Simulation summary

Crystal	System	Functional	Mean length of its Si-Si bonds to the surface (before the kick) [Å]	Si-F bond length within the group (before the kick) [Å]	Total Bader charge of the group (before the kick) [e]
Si(111), with one Cl on each top Si atom, then modified (Cl replaced by F: 2.6 per nm²)	recoil ejection of SiF from the surface, kick along the outward normal to the group SiF as a whole, which has 3 Si-Si bonds to the surface and whose Si lies 2.06 Å below the highest atom, 1.15 nm² cell at 0 K	r²SCAN	2.35	1.61	-0.05